First-principles data

Formula & Space group & System & Theory & Remark & Result \\
\hline
HfSe$_2$ (hafnium diselenide) & P$\bar{3}$m1, No. 164 & neutral Hf monovacancy (VHf), under -1.5% of biaxial strain in the (0001) plane, 27-atom cell & PBE+D3(BJ) & - & average outward breathing displacement of the defect's nearest neighbours 0.043 Å; largest displacement of a host atom 0.053 Å \\
Al6As4SbP & C222 & - & PET-MAD-S 1.6+D3(BJ) (machine-learned potential) & - & K$_0$ 68 GPa \\
MoS$_2$Te$_2$W & P$\bar{6}$m2, No. 187 & P atom occupying a S lattice site (PS), under -1.6% of biaxial strain in the (0001) plane (on the ordered crystal's own axes), 1 in 8 & LDA & doubtful: it includes the strain energy of another functional's geometry & ΔE$_{sub}$ 1.30 eV \\
(010) AlAsNi$_2$ surface & Pmc2$_1$, No. 26 & 17.0 Å film & GGA-PBE & - & surface energy σ 1.02 J m-2 \\
willemite-II silicon nitride & I$\bar{4}$3d, No. 220 & neutral Si monovacancy (VSi), 28-atom cell & GGA-PBE & - & total spin moment per cell 4 Bohr magnetons; largest local magnetic moment (spin contribution) 0.705 Bohr magnetons \\
Co$_2$Ge$_4$NiPd & Pm, No. 6 & Cu atom occupying a Co lattice site (CuCo) (6-fold site), 25% Cu & GGA-PBE & - & density of states within about 0.4 eV of the Fermi energy 0.354 states/eV per atom \\
GeSi2N4 & I-42d & - & GGA-PBE & doubtful: it includes the strain energy of another functional's geometry & ΔE$_f$ -0.58 eV per atom \\
(10$\bar{1}$0) AgCu$_2$ surface & P$\bar{3}$m1, No. 164 & 9.3 Å film & LDA & - & theoretical E$_g$ 0.00 eV \\